Computed values

With TPSS, we obtain for WMoO6 [No. 85] (remark: doubtful) a hole mass (harmonic mean over directions) of 1.792 m_e.
With GFN1-xTB (tight binding), we obtain for GaAl2P3 [No. 156] (-0.5% biaxial strain in the (11-20) plane) a volume of 21.6 Å³/atom.
Calculations on Hf3ZrTiN5 [No. 44] with PET-OMAD-S (machine-learned potential) yield a volume of 11.1 Å³/atom.
Calculations on Ga6AlP3As4 [No. 160] (+3% uniaxial strain along [11-20]) with GGA-PBEsol yield a lattice constant a of 3.940 Å, a lattice constant c of 67.19 Å, a density of 4.536 g/cm³, a mean distance to the nearest neighbour of 2.397 Å, a shortest distance from Ga to its first shell of neighbours of 2.356 Å and a longest distance from Ga to its first shell of neighbours of 2.451 Å.